With PBEsol+SOC, we obtain for LuMn2Ge2 [I4/mmm] a magnetic moment of 0.76 μ_B/atom.

Calculations on Mg substituting for Ni in Y2CoNiO6 [R-3] (1 in 4) with GGA-PBEsol (remark: doubtful: the moment doesn't fit the electron count, so bands are partly filled on this k-mesh) yield a DOS within ~0.4 eV of EF of 0.502 states/eV per atom, a spin polarization near EF of -26.98 %, a total spin magnetic moment of the cell of 5.38 μ_B and a largest local spin magnetic moment μ_spin of 0.648 μ_B.

With r2SCAN meta-GGA, we obtain for MgV2O6 [C2/m] (remark: doubtful: this method may have relaxed the cell to another structure than the given one) a Voigt–Reuss–Hill shear modulus of 26.80 GPa and a VRH-averaged elastic modulus E of 66.79 GPa.

With vdW-DF-C09, we obtain for pyrite-type PbO2 [Pa-3, #205] a calculated ε(lowest unoccupied) − ε(highest occupied) of 0.000 eV.

Calculations on a (010) slab of orthorhombic CoAuK2O4 [Amm2, #38] (d_slab = 11.1 Å) with HSE06 hybrid DFT yield a magnetic moment of 0.25 μ_B/atom.

Calculations on a (10-11) slab of rhombohedral Sn6CaSr [R-3m, #166] (d_slab = 11.5 Å) with PET-MAD-S 1.6 (machine-learned potential) yield a surface formation energy of 0.46 J/m2.

With r²SCAN+D3(BJ)-ATM, we obtain for Nb substituting for Si in β-cristobalite SiO2 [I-42d] (1 in 16) a total spin magnetic moment of the cell of 1 μ_B and a largest local spin magnetic moment μ_spin of 0.534 μ_B.

With PET-OMat-S (machine-learned potential), we obtain for Sr substituting for K (6-fold site) in K4PtP2 [R-3m] (1 in 16) a ΔE_sub of -1.12 eV.

With HSE06 hybrid DFT, we obtain for In at the Ga position (site 1 of 2) in monoclinic AlGaBAs3 [Pm, #6] (on 1 of 4 sublattice sites) a calculated largest eigenvalue gap in the neighborhood of the Fermi level of 1.122 eV and a calculated ε(lowest unoccupied) − ε(highest occupied) of 1.122 eV.

With PET-OMAD-S (machine-learned potential), we obtain for the neutral Pb vacancy in hexagonal Pb3Zr5 [P63/mcm, #193] (lead-rich, 32 atoms/cell) a formation enthalpy of 2.83 eV.

Calculations on ilmenite-type ZnGeO3 with SevenNet-0 (machine-learned potential) yield a Voigt–Reuss–Hill shear modulus of 35.86 GPa, a VRH-averaged elastic modulus E of 100.2 GPa, an elastic stiffness coefficient c11 of 313.1 GPa, an elastic stiffness coefficient c12 of 152.5 GPa, an elastic stiffness coefficient c13 of 87.45 GPa and an elastic stiffness coefficient c33 of 224.0 GPa.

Calculations on a (100) slab of tetragonal TaTiAlO6 [P42nm, #102] (d_slab = 4.6 Å) with AM05 (remark: doubtful: it includes the strain energy of another functional's geometry) yield a surface formation energy of 1.05 J/m2.